DFT results

According to PBEsol, GeSiO3 (Pm-3m) (on the lattice of GeTiO3) has a median optical transition energy of 5.159 eV.

At the G0W0+BSE level, Pb2BaTe3 (P-3m1) shows a median optical transition energy of 3.185 eV.

According to WC, cubic NbKO3 (uniaxial strain ε = +3% along [001]) has a median optical transition energy of 4.824 eV.

At the Hartree-Fock level, InScY2Na4S8 (C2/m) (+2% isotropic strain within the (100) plane) shows a median optical transition energy of 13.68 eV.

At the TASK level, SO2 (Aea2) shows a median optical transition energy of 11.06 eV.

According to HSE06+BSE, Na2ScBiSe2S2 (P2/m) (+1.5% biaxial strain in the (001) plane) has a median optical transition energy of 4.079 eV.

According to r2SCAN, YLuZn2P2O2 (P2/m) has a median optical transition energy of 5.093 eV.

According to r2SCAN, AlLuZnSe4 (I-4) (under 1 GPa pressure) has a median optical transition energy of 5.467 eV.

According to EV93, MoO3-II (P21/m) (+1.5% [100]/[010] shear strain) has a median optical transition energy of 5.412 eV.

According to r²SCAN+rVV10, CTe2 (Cmce) has a median optical transition energy of 2.309 eV.

At the MS2 level, Sr2Sc2O5 (P4/mmm) shows a median optical transition energy of 8.020 eV.

According to LDA, Cs2GeClBr3 (Immm) has a median optical transition energy of 5.160 eV.

At the rev-vdW-DF2 level, BiCu2SbS2Cl4 (Amm2) shows a median optical transition energy of 3.884 eV.

According to PBEsol, Ru2As3P (Pm) has a median optical transition energy of 3.392 eV.

At the HSE06 level, AuAlSnSe4 (C2) (C2 order) shows a median optical transition energy of 4.091 eV.

According to PBEsol, perovskite ScYO3 (uniaxial strain ε = -1% along [001]) has a median optical transition energy of 8.174 eV, a strain energy per atom of 0.901 meV per atom and an applied uniaxial stress (σ > 0 for tension) of -2.164 GPa.

At the LDA level, HfSn3S3Se5 (P3m1) (+2% isotropic strain within the (0001) plane) shows a median optical transition energy of 3.603 eV, a strain energy per atom of 7.568 meV per atom and an average in-plane stress (tensile positive) of 2.554 GPa.

According to r2SCAN, YScCu2Te4 (P2/m) has a median optical transition energy of 3.350 eV.

According to MS0, orthorhombic CaZrO3 (Pnma) (+1.6% uniaxial strain along [010]) has a median optical transition energy of 8.693 eV, a strain energy per atom of 2.334 meV per atom and an applied uniaxial stress (σ > 0 for tension) of 3.816 GPa.

At the r²SCAN+rVV10 level, PdGeS3 (C2/m) shows a median optical transition energy of 4.676 eV.

At the PBE0 level, Cu2ZnSiTe4 (Ama2) shows a median optical transition energy of 5.236 eV.

According to PBEsol, CaAg2SiS4 (Pmn21) (+3% equibiaxial strain in (001), other strain components zero) has a median optical transition energy of 5.426 eV, a strain energy per atom of 15.60 meV per atom and an average in-plane stress (tensile positive) of 3.591 GPa.

According to AK13, GeF4 (I-43m) (under 2 GPa pressure) has a median optical transition energy of 15.44 eV.

At the PBEsol level, high-pressure clinoenstatite (MgSiO3) (C2/c) (+1% isotropic strain within the (100) plane) shows a median optical transition energy of 12.09 eV, a strain energy per atom of 1.233 meV per atom and an average in-plane stress (tensile positive) of 2.225 GPa.

According to HLE17, 2H-WTe2 (P63/mmc) (-0.75% uniaxial strain along [11-20]) has a median optical transition energy of 3.224 eV.

At the PBEsol level, chalcopyrite-type CuPN2 (-1.2% isotropic strain within the (001) plane) shows a median optical transition energy of 7.109 eV, a strain energy per atom of 2.982 meV per atom and an average in-plane stress (tensile positive) of -3.669 GPa.

According to PBEsol, Cs3H2F (Cmcm) has a median optical transition energy of 8.192 eV.

According to MS2, ZrBi2CaO6 (R3) has a median optical transition energy of 6.098 eV.

At the PBEsol level, GaAu2AsSe4 (I-4) shows a median optical transition energy of 1.856 eV.

According to r2SCAN, CaBeO2 (I-42d) (+1.5% equibiaxial strain in (001), other strain components zero) has a median optical transition energy of 9.905 eV, a strain energy per atom of 5.229 meV per atom and an average in-plane stress (tensile positive) of 5.747 GPa.

At the r2SCAN level, Zn3CdO4 (P-4m2) shows a median optical transition energy of 5.233 eV.

According to LAK, Mg2SiO4 (P-3m1) (-2.25% uniaxial strain along [1-100]) has a median optical transition energy of 13.66 eV.